Compound, Case, Method, Remark, Result
GaN, "F-for-N substitution next to a F-for-N substitution, charge +2, C1 symmetry, local vibrational mode: the 2nd highest of 2, in a phonon gap", r2SCAN, -, fractional contribution to the mode's kinetic energy from the defect fluorine atom whose nearest gallium neighbour is further away 0.38; modal KE fraction on the defect F with the smaller d_min(F–Ga) 0.12; kinetic energy distribution (KED) fraction for one gallium atom 2.05 Å from the defect's fluorine 0.04; angle between the c axis and the displacement of the defect F atom farther from its nearest Ga 69 deg
4H-SiC, "H in an interstitial position next to interstitial C, 4H polytype, charge 0, Cs symmetry, local vibrational mode: the 6th highest of 7", r2SCAN, may lie within the host's longitudinal optical band, "KE(defect C)/KE(mode) 0.55; fractional contribution of a nearby carbon atom to the kinetic energy of the mode (greater of 2 such contributions) 0.08; fraction of the mode's kinetic energy on a Si atom 1.81 Å from the defect's C atom (larger fraction of 2 such atoms) 0.08; modal KE fraction (nearby C, lower value of 2) 0.08; lesser of the fractional contributions to the mode kinetic energy from the 2 Si neighbours 1.81 Å away from the C of the defect 0.07; KE(defect H)/KE(mode) 0.05"